DFT results

We ran LAK on r²SCAN geometries on an O atom (bonded to 3 In and 1 Zn; 3.29 Å from the defect) at interstitial H (charge -1; as H on metal; nearest metals Zn at 1.8 Å, In at 1.9 Å, Zn at 2.0 Å, Zn at 3.0 Å and In at 3.1 Å) in amorphous In-Zn oxide (In:Zn = 1:1) (remark: such values missed their lab check; a learned potential made the glass; it may ionize in a larger cell; usually not the lowest form at this charge) and found that its NQCC C_Q for ¹⁷O is -2.17 MHz.

We ran HSE06 on r²SCAN geometries on an O atom (bonded to 1 In, 1 Ga and 1 Zn at 1.83 to 2.07 Å) in InGaZnO4 quenched into the amorphous state at 3 K ps⁻¹ (no defects, quench #8) (remark: such values missed their lab check; a learned potential made the glass; the sign means little, as η is near 1) and found that its NQCC C_Q for ¹⁷O is -3.13 MHz.

When an O atom (bonded to 3 In; 2.98 Å from the defect) at an O vacancy holding one H (charge -1; as H on metal; the missing O was bonded to 2 In and 1 Ga; nearest metals In at 1.8 Å, In at 2.2 Å, Ga at 2.9 Å, Ga at 3.2 Å and Ga at 3.2 Å) in amorphous In-Ga oxide (In:Ga = 2:1) is calculated with r²SCAN (remark: such values missed their lab check; a learned potential made the glass; it may ionize in a larger cell; metals trap two of the electrons, and in HSE06 such forms are almost never as stable as charge +1), the NQCC C_Q for ¹⁷O is 2.86 MHz and the quadrupolar asymmetry parameter ηQ is 0.23.

When an O atom (bonded to 3 In; 2.93 Å from the defect) at interstitial H (charge +1; as a hydroxyl; nearest metals Zn at 2.5 Å, In at 2.6 Å, Ga at 2.6 Å, In at 2.7 Å and In at 3.0 Å) in amorphous In-Ga-Zn oxide (In:Ga:Zn = 4:1:1) is calculated with r²SCAN (remark: such values missed their lab check; a learned potential made the glass), the NQCC C_Q for ¹⁷O is 4.84 MHz and the quadrupolar asymmetry parameter ηQ is 0.67.